Task: estimate the optB88-vdW result for Cl6 Ir1 K2 Li1 (I4/m) (fixed Rb₂LiIrCl₆ cell).
Answer: calculated Eg 1.6 eV

Task: estimate the r²SCAN+SOC result for Al1 Cu2 Pt1 (P4/mmm).
Answer: calculated Eg 0.0 eV

Task: estimate the HISS result for Ga4 O8 Si1 (C2/m) (+4.5% biaxial strain parallel to (001), zero out-of-plane strain).
Answer: calculated Eg 4.9 eV

Q: What does evGW0@r²SCAN give for Hg1 I2 O2 Pb2 (C2/m)?
A: The calculated Eg is 2.9 eV.

Task: estimate the HSE06 result for Hf3 N2 O3 (Cmcm) (fixed Ti₃N₂O₃ cell).
Answer: calculated Eg 4.6 eV

Task: estimate the LDA result for Hf1 O6 Sc1 Ta1 (P4₂nm) (ε_[100] = +1.5%, uniaxial).
Answer: calculated Eg 3.3 eV

Task: estimate the PBEsol result for TiV4W (F-43m) (+1% biaxial strain in the (001) plane).
Answer: calculated Eg 0.0 eV

Task: estimate the DD-RSH-CAM result for Br1 Cl5 Cs1 Ge1 Tl1 (Imm2).
Answer: calculated Eg 4.3 eV